{"compound": "hydroxyl-terminated wurtzite ZnO(0001) with bridging OH at a surface density of 5.6 nm⁻²", "system": "C atom (bonded to 2 H, C and Zn, and to Zn of the surface) of intact adsorbed ZnEt2, coverage 0.92 per nm²", "method": "r2SCAN ΔSCF on r2SCAN+rVV10 geometries", "remark": "not checked against measurements; the slab has an unscreened polarization field; at best metastable, as a reacted form is lower; a bond of the surface opens", "C 1s BE shift from C bonded to 2 H, C and Zn in gaseous ZnEt2 [eV]": -1.80, "initial-state C 1s CLS relative to C bonded to 2 H, C and Zn in gas-phase DEZn [eV]": -0.26, "final-state (screening) part of the C 1s shift (relative to C bonded to 2 H, C and Zn in gaseous ZnEt2) [eV]": -1.54}
{"compound": "bare W(110) surface", "system": "C atom (bonded to H and 2 C, and to 2 W of the surface; C-C 1.44 to 1.46 Å, C-surface W 2.54 to 2.62 Å) of intact adsorbed benzotriazole, coverage 0.88 per nm²", "method": "PBEsol ΔSCF on r2SCAN+rVV10 geometries", "remark": "not checked against measurements", "core-level C 1s binding-energy shift (relative to C bonded to H and 2 C in gaseous benzotriazole, 1.38 and 1.41 Å from its heavy neighbours, after adding the adsorbate-free surface's work function) [eV]": -1.09}